DFT results

compound	space group	system	functional	computed energy band gap [eV]
IrNiSn4	P4/mmm	(101) surface plane, 10.9 Å film	HSE06	0.00
Zr6In2N	Fm-3m	(111) surface plane, 20.6 Å film	HSE06	0.00